Simulation summary

GeTe2 (space group I-42d), (110) surface, 6.2 Å film | LDA (remark: doubtful: it includes the strain energy of another functional's geometry) | surface energy 0.31 J/m2
V<sub>7</sub>Mo (space group No. 166), Ta<sub>Mo</sub> center, 1 out of 4 | MS-PBEl | density of states within about 0.4 eV of the Fermi level 1.498 states/eV per atom
MnAu<sub>5</sub>In (space group No. 123), neutral Vac<sub>Mn</sub> center, calculated in a cell of 28 atoms | PBEsol+DMFT | largest lasting moment of a d shell in the paramagnet 4.010 μB | largest instantaneous moment of a d shell 4.076 μB
Rb<sub>3</sub>CrH<sub>6</sub> (space group No. 225) | PBEsol | magnetic moment 0.30 μB/atom
Ti<sub>2</sub>IrRhNi<sub>2</sub>Al<sub>2</sub> (space group No. 115), Nb<sub>Ti</sub> center, 1 out of 8 | r2SCAN | density of states within about 0.4 eV of the Fermi level 0.777 states/eV per atom
Hf2AlC MAX phase (space group P63/mmc), (10-10) surface, 8.4 Å film | PBEsol | work function 3.95 eV
Ba5Sr4Mg (space group P4/mmm), (101) surface, 17.2 Å film | r2SCAN+SOC | work function 2.40 eV
CdZn<sub>2</sub>SSe<sub>2</sub> (space group No. 119), (100) slab, 4.0 Å thick layer | r2SCAN+D4 | calculated band gap 2.48 eV
Mg2SiO4 (space group Cmc21), Bi substituting for Mg (4-fold site), 1 in 20 | r2SCAN-L | net spin moment of the cell 1 μB | largest spin moment on one atom 0.167 μB
MgAs<sub>2</sub>, (001) film, around 8 Å in thickness | r2SCAN | calculated smallest direct gap 1.425 eV
calcium metavanadate (CaV<sub>2</sub>O<sub>6</sub>) (space group No. 15), (001) slab, 11.1 Å thick layer | PBEsol | electron affinity 4.26 eV
Mg<sub>4</sub>Ag<sub>3</sub> (space group No. 148) | r2SCAN (remark: doubtful) | density of states within about 0.4 eV of the Fermi level 0.303 states/eV per atom
HgGeS (space group No. 156), (11-20) slab, 5.3 Å thick layer | r2SCAN | surface energy 0.31 J/m2
CeH₂P₂O₆, lanthanum-for-cerium substitution (La_Ce) in a sheet, 1 in 4 | PBEsol | lattice constant a 5.773 Å | height between the outermost atoms 6.295 Å | mean distance from the doped site to its 6 nearest neighbours 2.375 Å | change in area per atom 1.691 %
KNbO3 (space group Amm2), Sn substituting for Nb, 1 in 8 | r2SCAN+D3(BJ) (remark: doubtful: the moment doesn't fit the electron count, so bands are partly filled on this k-mesh) | net spin moment of the cell 0.556 μB | largest spin moment on one atom 0.043 μB
Cu<sub>3</sub>AsSe<sub>4</sub> (space group No. 121), Nb<sub>Cu</sub> center (site 2 of 2), 1 out of 15 | r2SCAN | substitution energy -0.81 eV